DFT results

r²SCAN+rVV10 run on initially uncovered monoclinic-phase HfO2 (-111) facet following adsorption of 1.5 HBr per square nanometre, lateral cell area of 1.31 nm² finished: mean net atomic charge (Bader) of added Br with 1 Hf neighbours = -0.69 e, mean Br-Hf bond length for added Br bonded to 1 Hf = 2.730 Å
r²SCAN+rVV10 run on HCl-dosed-and-adsorbed Si(100)(2×1)-H (one H atop each dimer atom, 3.4 HCl taken up per nm²), lateral cell area of 1.18 nm² (remark: a rebuilt layer, which a real surface needn't reach) finished: mean net atomic charge (Bader) of added H with 1 Si neighbours = -0.67 e, mean H-Si bond length for added H bonded to 1 Si = 1.487 Å